Simulation summary

r²SCAN+rVV10 run on K2Ag2SnSe4 (P2/c) finished: density = 4.89 g cm⁻³, ΔE vs. competing phases = -2 meV atom⁻¹, crystal binding energy relative to isolated atoms = 3.24 eV per atom; vs lab value: K2Ag2SnSe4 (monoclinic): density 4.845 g/cm³ (single crystal, from X-ray cell)
r²SCAN+rVV10 run on U8NbSb8Te7 (I4mm) finished: density = 9.31 g cm⁻³, ΔE vs. competing phases = 204 meV atom⁻¹, crystal binding energy relative to isolated atoms = 4.62 eV per atom, N(EF) = 0.48 per eV per atom
DFT-r2SCAN run on Zr5Si2Bi2 (Cmce) finished: density = 7.93 g cm⁻³, ΔE vs. competing phases = -25 meV atom⁻¹, crystal binding energy relative to isolated atoms = 5.46 eV per atom, N(EF) = 0.65 per eV per atom
DFT-r2SCAN run on Ac2Sn3 (P-1) finished: density = 8.07 g cm⁻³, ΔE vs. competing phases = -7 meV atom⁻¹, crystal binding energy relative to isolated atoms = 4.12 eV per atom, N(EF) = 0.42 per eV per atom